First-principles data

* clean Ru(0001) surface, reaction [C6H15O3Si]* + Hf(NEtMe)4 → NEtMe* + [C6H15O3Si]Hf(NEtMe)3* (Hf(NEtMe)4 = tetrakis(ethylmethylamido)hafnium) at a full inhibitor layer of trimethoxy(propyl)silane (bound by Si(nPr)(OMe)3 → SiC6H15O3* + ½ H2; 1.9 per nm²), in-plane cell area 1.57 nm²: r²SCAN+rVV10 net Bader charge of the reacting Ru atom at the TS 0.14 e, net Bader charge of the reacting O atom at the TS -1.43 e, net Bader charge of the reacting Hf atom at the TS 2.42 e, net Bader charge of the reacting N atom at the TS -1.08 e
* bare Pt(111), reaction Ru(tmm)(CO)3 → Ru(tmm)(CO)2* + CO* (Ru(tmm)(CO)3 = tricarbonyl(trimethylenemethane)ruthenium) at a full inhibitor layer of ethanol (bound by EtOH → C2H5O* + ½ H2; 4.2 per nm²), 1.67 nm² cell: r²SCAN+rVV10 (remark: the reference layer relaxed to a lower form) net Bader charge of the reacting Ru atom at the TS 0.77 e, net Bader charge of the reacting C atom at the TS 0.99 e